Formula & Symmetry & System & Theory & Result \\
\hline
Au1 K2 Sb1 & Cmcm & - & G0W0@r2SCAN (with r2SCAN's spin-orbit coupling added) & computed difference between the direct and fundamental band gaps (G0W0+SOC) 0.12 eV \\
In1 S1 Sc2 (10-14) & R-3m & - & r2SCAN+rVV10 & surface formation energy 1.00 J/m2 \\
orthorhombic CaZrO3 & - & - & HSE06 (on a learned potential's structures, which DFT didn't relax again where its forces were small, with any size correction from that potential's own relaxations, and in HSE06's lattice) & HSE06-calculated migration energy Em of Cu_i along the easiest route 0.454 eV \\
La1 Ni1 Sn1 & Pnma & - & PBEsol & mean atomic volume 21.5 Å^3/atom \\
Cu1 Rh2 Te4 (310) & Fd-3m & - & r2SCAN & surface formation energy 0.69 J/m2 \\
K6OTe2 & P-3m1 & - & r2SCAN+rVV10, for its lowest face & surface energy 0.27 J/m2; surface ionization energy 3.83 eV \\
Ca24 O36 Re1 Ru5 & P-3 & - & r2SCAN & density 4.41 g cm⁻³; formation energy with respect to competing phases 41 meV per atom; cohesive energy per atom 5.60 eV atom⁻¹ \\
O7 V2 Y2 & Fd-3m & - & r2SCAN & particle elongation (Gibbs–Wulff construction) 1; ECS flatness 1; area-averaged γ of the equilibrium crystal shape (ECS) 0.961 J/m2; formation energy of a 5-nanometer particle -3.156 eV atom⁻¹ \\
O12 W1 Y6 & R-3 & - & a search for surface states (r2SCAN) & computed surface Eg with a semi-local functional 3.26 eV \\
Be3 Te4 Zn1 (331) & P-43m & - & r2SCAN+rVV10 & surface formation energy 0.67 J/m2 \\
N2 Sc1 Ti1 & P4/mmm & - & r2SCAN & density 4.85 g cm⁻³; cohesive energy per atom 6.60 eV atom⁻¹; density of states at the Fermi level 0.28 per eV per atom \\
Ir1 Ni1 Zr1 & Imma & - & PBEsol & density 12.65 g cm⁻³; formation energy with respect to competing phases 35 meV per atom; density of states at the Fermi level 1.11 per eV per atom \\
B6 Rh8 Sr3 & Fmmm & - & r2SCAN & formation energy from the elements -0.63 eV atom⁻¹ \\
In1 Rh3 Sc2 & R-3m & - & r2SCAN & rms electron velocity at the Fermi level 3.89 10⁵ m/s; plasma frequency along the a axis 3.17 eV; plasma frequency ωp along b 3.17 eV; c-axis plasma frequency 5.11 eV \\
HfZrCoAs & P21/m & - & r2SCAN & density 9.63 g cm⁻³; formation energy with respect to competing phases 71 meV per atom; density of states at the Fermi level 0.57 per eV per atom \\
LiMgInSe3 & Cm & - & r2SCAN+rVV10 & bulk elastic modulus 40 GPa \\
Fe1 Mn1 P2 & Pmc21 & - & r2SCAN & mean atomic volume 11.8 Å^3/atom \\
S4 Si1 Tl4 & Cc & neutral Si vacancy (V_Si) & r2SCAN & vacancy-induced change in total magnetic moment 0.00 μB \\
BaSrNb2O6 & Fm-3m & - & r2SCAN & formation energy from the elements -3.10 eV atom⁻¹ \\
Ti2Ta2Ni2C & I-4m2 & (101) surface & RPBE & N adsorption energy (RPBE) -2.29 eV \\
Cu15 N32 Na1 P16 & I-4 & - & r2SCANh & net magnetic moment μ 0.00 μ_B/atom \\
Be1 O4 Zn3 & Pmn21 & - & HSE06 & computed band gap Eg 3.47 eV \\
Ba4 N4 V1 & P-1 & - & r2SCAN & particle elongation (Gibbs–Wulff construction) 1.573; ECS flatness 1.16; Wulff area ratio A_{hkl}/A_total for the dominant form 28 %; area-averaged γ of the equilibrium crystal shape (ECS) 0.45 J/m2; formation energy of a 5-nanometer particle -0.949 eV atom⁻¹; sphericity of the Wulff shape 0.88 \\
Zn2SnSiP4 & I-4 & In on Si's site & the study of a defect (r2SCAN, against HSE06's band edges) & defect formation energy at mid-gap under the most favorable growth conditions 0.33 eV; formation energy of the defect on its preferred site (Fermi level at midgap, most favourable chemical potentials) 0.33 eV \\